DFT results

Q: What does rev-vdW-DF2 give for the band of the antisymmetric N-H stretch of hydrogen-bonded NH2 bonded to Al (one mode per cell) at the reacting site after the step N-H* + Hf(NMe2)4 → N-Hf(NMe2)3* + HNMe2 on AlN(10-10) passivated with one NH2 group on every outermost Al and one H atom on every outermost N (0.9 nm² surface cell) (remark: the product may have lower forms)?
A: The harmonic wavenumber is 3428 cm-1.

Q: What does harmonic transition-state theory on rev-vdW-DF2 give for the loss of one F atom from adsorbed CCF2 to the Ir(111) surface, leaving CCF* and F* (remark: this method missed its lab check on barriers)?
A: The log10 of the forward rate constant in s⁻¹ (200 °C) is 3.7, the log10 of the forward rate constant in s⁻¹ (300 °C) is 5.3, the log10 of the forward rate constant in s⁻¹ (400 °C) is 6.4 and the log10 of the backward rate constant in s⁻¹ (300 °C, per site at unit coverages) is 10.6.

Task: estimate the rev-vdW-DF2 result for ring-opening reaction of cyclo[C(CH2CH3)(O)CHCHCHCH]* to adsorbed CH3CH2C(O)CHCHCHCH over Ni(111).
Answer: C-C distance in the transition state (breaking bond) 1.99 Å, magnitude of the transition state's imaginary frequency (rigid slab) 273 cm-1, net Bader charge on the adsorbate in the transition state -0.87 e and zero-point correction to the forward barrier -0.07 eV

Task: estimate the HISS + transition-state theory with a kT/h prefactor result for oxygen vacancy near the a-HfO2/a-InGaZn4O7 interface (0.6 Å into the amorphous InGaZn4O7 from interface 1, total charge 0, reaction: the O vacancy + H2 → 2 H on its cations) (remark: one path at one site in one model; the H2 is bound to the site; the products have a lower arrangement; not checked against measurements).
Answer: log10 of the zero-point-corrected reverse rate per second (at 125 °C) -5.6 and log10 of the zero-point-corrected reverse rate per second (at 400 °C) 2.2

Task: estimate the DFT (PBEsol) result for randomly placed Ni vacancies in Ni2Al3 [P-3m1] (12.0 per 100 lattice sites, or 30% of the Ni sites).
Answer: density of states at the Fermi level 0.34 states/(eV atom)

Q: What does CCSD(T)//ωB97X-D3(BJ) give for gas-phase negative ion formation via e⁻ + CoClBr2 → CoClBr + Br⁻ (remark: not checked against measurements; some of this molecule's thresholds have a large triples correction)?
A: The thermochemical threshold energy at 0 K is -1.94 eV.

Task: estimate the DFT-LDA result for rutile TiO2 with 1 Ti replaced by Al and 1 by P in a supercell of 16 formula units (energetically most favorable arrangement found, stress-free (P1), referred to the ideal rutile cell with a ≤ b) (remark: the same calculation in PBEsol on the r2SCAN+rVV10 structure missed its lab check; the rutile cell can't hold a distortion that may lower it).
Answer: optical permittivity along a 6.38, optical permittivity along b 6.43 and optical permittivity along c 7.61

Q: What does r2SCAN+rVV10 with HSE06 band edges give for F on As's site in In3AlAs4 [P-43m] (an ordered alloy) (remark: spin-orbit coupling matters here, and is left out)?
A: The transition level above valence band (+2/0) is 0.37 eV and the transition level below conduction band (+2/0) is 0.66 eV.

Task: estimate the DFT (r2SCAN) result for a P–C defect pair (P_Si–C_Si) in beta-Si3N4 (charge +1, Cs symmetry, local vibrational mode: the 5th highest of 5, in a phonon gap) (remark: its lab check passed, but had no case like this).
Answer: isotope shift of the harmonic wavenumber (¹³C in place of ¹²C at the defect's C) -0.6 cm-1

Task: estimate the r2SCAN + a Boltzmann size-effect model result for L12 PdCu3 [Pm-3m] ((110) top surface, current along [001], single crystal with fully diffuse surfaces) (remark: not checked against measurements; its bulk resistivity comes from a calculation that missed its lab check).
Answer: square-wire resistivity at 295 K (5 nm wide) 19.4 μΩ cm, square-wire resistivity at 295 K (10 nm wide) 11.0 μΩ cm and square-wire resistivity at 295 K (20 nm wide) 6.82 μΩ cm

Q: What does r2SCAN+rVV10 give for a freestanding Hf0.5Zr0.5O2 membrane with (010) faces and 6 cation layers, derived from the monoclinic P21/c polymorph (interleaved Hf and Zr planes, top and bottom surfaces each with 3 H2O adsorbed per 27 Å² cell) (remark: not checked against measurements; some molecules are loosely bound and turn easily; sensitive to the arrangement of H; the k-mesh can miss a band edge)?
A: The ionisation energy (face with the higher vacuum level) is 5.86 eV, the ionisation energy (face with the lower vacuum level) is 5.79 eV, the electron affinity (face with the higher vacuum level) is 1.44 eV, the electron affinity (face with the lower vacuum level) is 1.37 eV and the calculated band gap (counting any surface states) is 4.42 eV.

Task: estimate the ωB97X-D3(BJ) result for an intermediate species in the vapor-phase ligand exchange of HfCl4 with AlH(CH3)2 producing HfHCl3 and Al(CH3)2Cl (total spin 0, having both the existing and the new bonds).
Answer: entropy at 298 K and 1 bar relative to the separated reactants -174.7 J/(mol K), Hf-Al distance (additional bond between the two reactants) 2.76 Å, Hf-Al Mayer bond order (additional bond between the two reactants) 0.24, Hf-C distance (additional bond between the two reactants) 2.63 Å, Hf-C Mayer bond order (additional bond between the two reactants) 0.33 and total Hirshfeld charge on the first reactant's atoms -0.13 e

Q: What does ωB97M-V/SMD//B3LYP-D4 give for the first intermediate in the aqueous cleavage of the Si-Si bond of SiH2-SiH2 in the ring SiH2(SiH2)4 (a cluster model of amorphous silicon) by HF2⁻ (3 further explicit waters, etchant at 1 mol/L, associative path; at this point: adduct)?
A: The Si-Si Wiberg bond order (bond to the leaving group) is 0.97, the intrinsic atomic orbital charge on the central Si is 0.44 e, the intrinsic atomic orbital charge on the leaving Si is 0.19 e and the Si-F Wiberg bond order (new bond) is 0.27.

Q: What does rev-vdW-DF2 give for an extra H atom on the surface of free-standing puckered monolayer SnSe (remark: not checked against measurements)?
A: The binding energy of the free neutral atom to the sheet (positive if bound) is 1.27 eV.

Q: What does HSE06 on r2SCAN geometries give for a Zn atom (with a share of the trapped electrons; neighbours O at 1.96, 2.02 and 2.13 Å; nearest metal Zn at 2.54 Å; 1.44 Å from the defect) at an O vacancy (charge 0; the missing O was bonded to 1 In and 3 Zn; nearest metals Zn at 1.4 Å, Zn at 1.8 Å, In at 2.0 Å, Zn at 2.5 Å and Zn at 3.1 Å) in a-In-Zn-O (cation ratio In:Zn = 1:3) (remark: such values missed their lab check; a learned potential made the glass; the structure isn't a minimum in HSE06)?
A: The quadrupole coupling C_Q of ⁶⁷Zn is 14.8 MHz and the field-gradient asymmetry η is 0.87.

Q: What does PBE0-D3(BJ)//ωB97X-D3(BJ) give for the gas-phase ion-pair dissociation e⁻ + TeO(OH) → Te(OH)⁺ + O⁻ + e⁻ (remark: not checked against measurements)?
A: The thermochemical threshold energy at 0 K is 10.97 eV.

Q: What does r2SCAN-D4/SMD//B3LYP-D4 with no outer waters give for the aqueous conversion of [Hf(C2H4NO2)2(OH)2(H2O)] (pentagonal bipyramidal, singlet, ligand bound by 2 amine N and 2 carboxyl O) to [Hf(C2H4NO2)(C2H5NO2)(OH)3] (octahedral, singlet, ligand bound by 1 amine N and 2 carboxyl O, protonated at amine N) (balanced by liquid water; ligand, in any protonation state: glycinate) (remark: not checked against measurements)?
A: The standard Gibbs energy change at 25 °C is -5.3 kJ/mol.

Q: What does r2SCAN+rVV10 give for initially bare Rh(111), after adsorbing 4.0 H per nm² (0.75 nm² cell) (remark: r2SCAN+rVV10's magnetism here may be an artefact)?
A: The mean Bader charge (added H bonded to 3 Rh, in an fcc hollow) is -0.18 e and the mean H-Rh bond length (added H bonded to 3 Rh, in an fcc hollow) is 1.842 Å.

Q: What does optB88-vdW//rev-vdW-DF2 give for CH3CCHCCH3* dissociation to CH3CCHCCH2* + H* on the CoSi(100) surface exposing both Co and Si (remark: not checked against measurements)?
A: The reaction energy (each species adsorbed separately) is -0.06 eV.

Task: estimate the harmonic transition-state theory on r2SCAN+rVV10//rev-vdW-DF2 result for H2O* dissociation into OH* and H* on the Si-terminated (112) surface of tetragonal MoSi2 with 7.3 preadsorbed O atoms per nm² (supercell area of 1.24 nm²) (remark: the same calculation in rev-vdW-DF2 missed its lab check on clean surfaces' barriers; the surface itself rearranges; the layer rearranges into a lower form than its reference; the layer has a lower arrangement that the search missed; the barrier may be too high, as the path starts above the reactants' lowest state; counts from the reactant's rearranged layer; the top may be too high, as its layer is in a higher form than the reactant's; may include a further rebuilding of the surface).
Answer: log10 of the forward rate constant in s⁻¹ (200 °C) 4.0, log10 of the forward rate constant in s⁻¹ (300 °C) 5.7, log10 of the forward rate constant in s⁻¹ (400 °C) 6.8 and log10 of the backward rate constant in s⁻¹ (300 °C, per site at unit coverages) -9.3

Q: What does LAK on r2SCAN geometries give for a Ga atom (with a share of the trapped electrons; neighbours O at 1.87, 1.90 and 1.91 Å; nearest metal In at 2.73 Å; 1.7 Å from the defect) at an O vacancy (charge 0; the missing O was bonded to 2 In, 1 Ga and 1 Zn; nearest metals In at 1.4 Å, Ga at 1.7 Å, Zn at 2.5 Å, In at 2.5 Å and In at 3.7 Å) in amorphous oxide with a metal composition of In:Ga:Zn = 3:1:1 (remark: such values missed their lab check; a learned potential made the glass)?
A: The quadrupole coupling C_Q of ⁷¹Ga is 12.7 MHz and the field-gradient asymmetry η is 0.48.

Q: What does r2SCAN with semicore states give for an O atom (bonded to 1 In and 2 Ga at 1.80 to 2.24 Å) in a-InGaZnO4 cooled at a rate of 270 × 10¹² K/s (non-defective cell, melt-quench realization 2) (remark: such values missed their lab check; a learned potential made the glass)?
A: The quadrupole coupling C_Q of ¹⁷O is 5.19 MHz.

Q: What does transition-state theory on HSE06-D3(BJ)//r2SCAN+rVV10 with a CCSD(T) cluster correction give for the reaction H2(g) + Br* → H* + HBr(g) (exchange with a surface group; the two bonds swap partners) at a surface Si atom on Br-terminated Si(111) (1.15 nm² supercell) (remark: not checked against measurements; a higher saddle may lie on the way)?
A: The log10 of the rate of crossing the barrier in s⁻¹ (from the gas at 1 Torr, per free site, 400 °C) is -15.0, the log10 of the rate of crossing the barrier in s⁻¹ (from the gas at 1 Torr, per free site, 600 °C) is -10.6, the log10 of the rate of crossing the barrier in s⁻¹ (from the gas at 1 Torr, per free site, 800 °C) is -7.9 and the log10 of the rate of crossing the barrier in s⁻¹ (from the gas at 1 Torr, per free site, 1000 °C) is -6.0.

Q: What does harmonic transition-state theory on optB88-vdW//rev-vdW-DF2 give for the reaction CCHCH2CCCHCHC* → CCH2CHC* + CCHCHC* on Ru(0001) (remark: the same calculation in rev-vdW-DF2 missed its lab check on barriers; close to its periodic image, so may depend on the cell's size)?
A: The log10 of the forward rate constant in s⁻¹ (200 °C) is 4.1, the log10 of the forward rate constant in s⁻¹ (300 °C) is 5.7, the log10 of the forward rate constant in s⁻¹ (400 °C) is 6.8 and the log10 of the backward rate constant in s⁻¹ (300 °C, per site at unit coverages) is 1.2.